Computed values

amorphous In-Ga-Zn oxide (In:Ga:Zn = 2:3:1), In atom (neighbours O at 2.07, 2.09, 2.09, 2.16 and 2.59 Å; nearest metal Ga at 3.04 Å; 1.97 Å from the defect) at an O vacancy (charge +1; the missing O was bonded to 1 In and 2 Ga; nearest metals Ga at 1.8 Å, In at 2.0 Å, Ga at 2.2 Å, Zn at 3.0 Å and In at 3.2 Å) / LAK on r2SCAN geometries (remark: a learned potential made the glass; this form is never the stable one in HSE06) / local s spin magnetization inside the PAW sphere 0.025 electrons / np↑ − np↓ within the atomic PAW sphere 0.036 electrons / l = 2 spin population in the atom's PAW augmentation sphere 0.015 electrons
am-InGaZnO4, In atom (neighbours O at 2.12, 2.12, 2.13, 2.14 and 2.22 Å; nearest metal Zn at 3.12 Å; 5.06 Å from the defect) at an O vacancy with one H 4.1 Å away (charge 0; as H on metal; the missing O was bonded to 2 In, 1 Ga and 1 Zn; the metals nearest to the vacant site are In at 1.9 Å, In at 2.1 Å, Zn at 2.2 Å, Ga at 3.3 Å and Ga at 3.4 Å) / HSE06 on r2SCAN geometries (remark: a learned potential made the glass; it may ionize in a larger cell; this form is never the stable one in HSE06) / local s spin magnetization inside the PAW sphere 0.003 electrons / np↑ − np↓ within the atomic PAW sphere 0.000 electrons / l = 2 spin population in the atom's PAW augmentation sphere 0.000 electrons
a-Ga-Zn-O (cation ratio Ga:Zn = 2:1), Ga atom (neighbours O at 1.84, 1.84, 1.84 and 1.92 Å; nearest metal Ga at 3.03 Å; 4.82 Å from the defect) at an O vacancy (charge +1; the missing O was bonded to 2 Ga and 1 Zn; nearest metals Ga at 1.7 Å, Ga at 1.8 Å, Zn at 2.1 Å, Zn at 3.1 Å and Ga at 3.3 Å) / HSE06 on r2SCAN geometries (remark: a learned potential made the glass; this form is never the stable one in HSE06) / local s spin magnetization inside the PAW sphere 0.004 electrons / np↑ − np↓ within the atomic PAW sphere 0.002 electrons / l = 2 spin population in the atom's PAW augmentation sphere 0.001 electrons
non-crystalline In–Ga–Zn oxide with [In]:[Ga]:[Zn] = 4:1:1, O atom (neighbours In at 2.04 Å (which has 5 O), In at 2.13 Å (5 O), In at 2.30 Å (6 O); 3.77 Å from the defect) at an O vacancy holding one H (charge 0; as H on metal; the missing O was bonded to 3 In; nearest metals Ga at 2.0 Å, In at 2.3 Å, In at 2.3 Å, In at 2.6 Å and In at 3.7 Å) / r2SCAN (remark: a learned potential made the glass; the structure isn't a minimum in HSE06; it may ionize in a larger cell; this form is never the stable one in HSE06) / local s spin magnetization inside the PAW sphere 0.006 electrons / np↑ − np↓ within the atomic PAW sphere 0.073 electrons
a-Ga-Zn-O (cation ratio Ga:Zn = 1:2), Zn atom (neighbours O at 1.94, 1.96, 2.05 and 2.14 Å; nearest metal Ga at 2.89 Å; 5.11 Å from the defect) at an O vacancy with one H 2.9 Å away (charge 0; as H on metal; the missing O was bonded to 1 Ga and 3 Zn; the metals nearest to the vacant site are Zn at 1.7 Å, Zn at 1.9 Å, Ga at 3.4 Å, Zn at 3.4 Å and Ga at 3.6 Å) / r2SCAN (remark: a learned potential made the glass; this form is never the stable one in HSE06) / local s spin magnetization inside the PAW sphere 0.002 electrons / np↑ − np↓ within the atomic PAW sphere 0.001 electrons / l = 2 spin population in the atom's PAW augmentation sphere 0.000 electrons
non-crystalline In–Ga–Zn oxide with [In]:[Ga]:[Zn] = 1:3:6, H atom (neighbours Zn at 1.62 Å (which has 3 O), Zn at 1.92 Å (4 O); nearest O at 2.50 and 2.64 Å) at an O vacancy with one H 2.4 Å away (charge 0; as H on metal; the missing O was bonded to 1 Ga and 2 Zn; the metals nearest to the vacant site are Zn at 1.6 Å, Ga at 1.8 Å, Ga at 2.7 Å, Zn at 2.9 Å and Zn at 3.4 Å) / HSE06 on r2SCAN geometries (remark: a learned potential made the glass; this form is never the stable one in HSE06) / local s spin magnetization inside the PAW sphere 0.008 electrons
non-crystalline In–Ga–Zn oxide with [In]:[Ga]:[Zn] = 1:1:2, In atom (neighbours O at 2.11, 2.12, 2.16 and 2.21 Å; H at 1.92 Å; nearest metal Zn at 2.99 Å; 1.92 Å from the defect) at an O vacancy holding one H (charge 0; as H on metal; the missing O was bonded to 1 In, 1 Ga and 1 Zn; nearest metals In at 2.0 Å, Zn at 2.2 Å, Ga at 2.4 Å, Zn at 3.1 Å and Zn at 3.2 Å) / LAK on r2SCAN geometries (remark: a learned potential made the glass; it may ionize in a larger cell; this form is never the stable one in HSE06) / local s spin magnetization inside the PAW sphere 0.054 electrons / np↑ − np↓ within the atomic PAW sphere 0.034 electrons / l = 2 spin population in the atom's PAW augmentation sphere 0.004 electrons
non-crystalline In–Ga–Zn oxide with [In]:[Ga]:[Zn] = 2:1:1, O atom (neighbours Ga at 1.91 Å (which has 4 O), In at 2.21 Å (5 O), In at 2.22 Å (6 O), In at 2.29 Å (6 O); 3.23 Å from the defect) at an O vacancy holding one H (charge 0; as H on metal; the missing O was bonded to 2 In and 1 Ga; nearest metals In at 1.7 Å, Ga at 2.0 Å, In at 2.2 Å, Zn at 3.8 Å and In at 3.9 Å) / LAK on r2SCAN geometries (remark: a learned potential made the glass; it may ionize in a larger cell; this form is never the stable one in HSE06) / local s spin magnetization inside the PAW sphere 0.008 electrons / np↑ − np↓ within the atomic PAW sphere 0.070 electrons
am-Ga2O3, Ga atom (neighbours O at 1.83, 1.88, 1.89 and 1.89 Å; H at 2.19 Å; nearest metal Ga at 2.82 Å; 2.07 Å from the defect) at an O vacancy holding one H (charge 0; as H on metal; the missing O was bonded to 3 Ga; nearest metals Ga at 1.9 Å, Ga at 2.1 Å, Ga at 2.1 Å, Ga at 3.1 Å and Ga at 3.6 Å) / HSE06 on r2SCAN geometries (remark: a learned potential made the glass; this form is never the stable one in HSE06) / local s spin magnetization inside the PAW sphere 0.014 electrons / np↑ − np↓ within the atomic PAW sphere 0.009 electrons / l = 2 spin population in the atom's PAW augmentation sphere 0.001 electrons
non-crystalline In–Ga–Zn oxide with [In]:[Ga]:[Zn] = 1:2:1, H atom (neighbours Zn at 1.71 Å (which has 3 O), In at 1.98 Å (4 O); nearest O at 2.72 and 2.80 Å) at an O vacancy holding one H (charge 0; as H on metal; the missing O was bonded to 1 In, 1 Ga and 1 Zn; nearest metals Zn at 1.7 Å, Ga at 2.0 Å, In at 2.6 Å, Ga at 3.1 Å and Ga at 3.3 Å) / LAK on r2SCAN geometries (remark: a learned potential made the glass; it may ionize in a larger cell; this form is never the stable one in HSE06) / local s spin magnetization inside the PAW sphere 0.022 electrons
amorphous Ga-Zn oxide (Ga:Zn = 1:5), Zn atom (neighbours O at 1.90, 1.94 and 2.01 Å; nearest metal Ga at 2.86 Å; 1.89 Å from the defect) at an O vacancy holding one H (charge 0; as H on metal; the missing O was bonded to 1 Ga and 2 Zn; nearest metals Ga at 1.6 Å, Zn at 1.9 Å, Zn at 1.9 Å, Zn at 2.9 Å and Ga at 3.2 Å) / LAK on r2SCAN geometries (remark: a learned potential made the glass; it may ionize in a larger cell; this form is never the stable one in HSE06) / local s spin magnetization inside the PAW sphere 0.027 electrons / np↑ − np↓ within the atomic PAW sphere 0.035 electrons / l = 2 spin population in the atom's PAW augmentation sphere 0.010 electrons
a-Ga-Zn-O (cation ratio Ga:Zn = 5:1), Ga atom (neighbours O at 1.82, 1.86 and 1.88 Å; nearest metal Ga at 2.67 Å; 2.57 Å from the defect) with the most spin in its sphere at an O vacancy holding one H (charge 0; as H on metal; the missing O was bonded to 2 Ga and 1 Zn; nearest metals Ga at 1.8 Å, Zn at 2.0 Å, Ga at 2.2 Å, Ga at 2.6 Å and Ga at 2.8 Å) / HSE06 on r2SCAN geometries (remark: a learned potential made the glass; it may ionize in a larger cell; this form is never the stable one in HSE06) / local s spin magnetization inside the PAW sphere 0.092 electrons / np↑ − np↓ within the atomic PAW sphere 0.087 electrons / l = 2 spin population in the atom's PAW augmentation sphere 0.018 electrons